[r²SCAN] cubic TiRhIrZn (100) [F4̄3m, #216], top layer a half layer of TiZn, then RhIr: vacuum work function = 3.9 eV
[HSE06] orthorhombic SrTeO₄ [Pbcn, #60], N dopant on an O site, on the 8d position, fractional coordinates 0.19, 0.46, 0.57: (−/0) CTL above the VBM = 2.23 eV, (−/0) CTL below the CBM = 2.09 eV
[r2SCAN+rVV10] cubic SrBi₃ (111) [Pm3̄m, #221], top layer SrBi₃, then SrBi₃: shift of the outer Sr atoms toward the vacuum, relative to the slab midplane = -0.04 Å, shift of the outer Bi atoms toward the vacuum, relative to the slab midplane = -0.04 Å
[r²SCAN] orthorhombic Y₃SbO₇ [Cmcm, #63], neutral vacant O site, 16h site at (0.2, 0.38, 0.53), O-rich conditions: E_form = 4.0 eV
[r2SCAN with HSE06 band edges] triclinic SrGeO₃ [P1̄, #2], vacant Ge site, Wyckoff position 2i (0.25, 0.79, 0.71), at the chemical potential limit that most favours the defect: E_f(q = +2, EF = E_VBM) = 1.94 eV, E_f(q = +1, EF = E_VBM) = 3.03 eV, E_f(q = 0, EF = E_VBM) = 4.63 eV, E_f(q = -1, EF = E_VBM) = 6.88 eV, E_f(q = -3, EF = E_VBM) = 13.65 eV, E_f(q = -4, EF = E_VBM) = 17.77 eV
[r2SCAN with HSE06 band edges] monoclinic Hg₂Ge₂AsP₃ [C2, #5], vacant Hg site, at the chemical potential limit most favorable to the defect (remark: further charges may be stable): E_f(q = 0, EF = E_VBM) = 1.90 eV, E_f(q = -1, EF = E_VBM) = 1.90 eV, E_f(q = -2, EF = E_VBM) = 1.93 eV
[r2SCAN+rVV10] Pr3Au3Bi4 [I-43d], neutral Pr vacancy, Pr-rich: E_form = 4.7 eV
[r²SCAN] cubic SrPtSi (100) [P2₁3, #198], top layer Pt, then Sr: shift of the outer Pt atoms toward the vacuum, relative to the slab midplane = -0.17 Å
[r²SCAN] monoclinic Y₄Co₂InGe₄ (010) [C2/m, #12], top layer Y₄Co₂InGe₄, then Y₄Co₂InGe₄: isotropic surface stress f (tensile positive) = 1.4 N/m
[r²SCAN] rammelsbergite (NiAs₂) [Pnnm, #58], (010) surface plane, top layer As, then Ni: vacuum work function = 5.0 eV
[r²SCAN] cubic PrV₂Al₂₀ [Fd3̄m, #227], one aluminum and one praseodymium atom with their lattice sites swapped, charge: 0: energy cost of swapping two nearby atoms = 1.35 eV
[r2SCAN with HSE06 band edges] monoclinic Ca₅ZnO₆ [C2/m, #12], native O interstitial: N_unpaired (q = +1) = 1, N_unpaired (q = 0) = 0.00, N_unpaired (q = -1) = 1, N_unpaired (q = -2) = 0.00
[r²SCAN] wurtzite AlN, H hopping between interstitial positions, singly positive (remark: this method missed its lab check): migration barrier in the (0 0 1) plane = 0.89 eV
[r2SCAN+rVV10] hexagonal MoSeS [P6̄m2, #187]: average volume per atom = 19 Å³/atom
[r2SCAN with HSE06 band edges] monoclinic YSiSe₃ [P2₁/c, #14], vacant Si site, at the chemical potential limit most favorable to the defect (remark: further charges may be stable): E_f(q = +2, EF = E_VBM) = 2.40 eV, E_f(q = +1, EF = E_VBM) = 1.69 eV, E_f(q = 0, EF = E_VBM) = 2.05 eV, E_f(q = -1, EF = E_VBM) = 3.29 eV, E_f(q = -2, EF = E_VBM) = 4.23 eV, E_f(q = -3, EF = E_VBM) = 6.58 eV
[r2SCAN with HSE06 band edges] 10H-ZnS, Zn on the S site, site 2a: 0 0 0.28: FWHM at 300 K of the luminescence from hole capture by a centre of charge +1 = 0.42 eV